Task: estimate the r²SCAN+rVV10 result for the etch step *Ti + *OH + HF(g) + H2O(g) → *Ti-F + H2O(g) + H2O(g) (HF turning OH into H2O, with H2O as the proton's relay) on hydroxylated anatase TiO<sub>2</sub>(001) carrying 4.7 singly coordinated OH per nm² (1.28 nm² cell).
Answer: Ti-F distance at the transition state (a bond that the reaction forms) 2.26 Å, O-H distance at the transition state (a bond that the reaction forms, shorter of two) 1.30 Å, O-H distance at the transition state (a bond that the reaction forms, longer of two) 1.65 Å, F-H distance at the transition state (a bond that the reaction breaks) 1.08 Å, O-H distance at the transition state (a bond that the reaction breaks) 0.99 Å and O-Ti distance at the transition state (a bond that the reaction breaks) 1.79 Å

Q: What does r²SCAN+rVV10 give for the etch step *TiF + *F → TiF2(g) (the Ti is an adatom, and takes F from the terrace) on Ti(0001) with a terrace F coverage of 0.8 nm⁻² (1.19 nm² cell) (remark: r2SCAN+rVV10's magnetism here may be an artefact)?
A: The Ti-F distance at the transition state (a bond that the reaction forms) is 2.59 Å, the Ti-F distance at the transition state (a bond that the reaction breaks, shorter of two) is 2.94 Å, the Ti-F distance at the transition state (a bond that the reaction breaks, longer of two) is 4.07 Å and the lower bound on the transition state's imaginary frequency is 141 cm-1.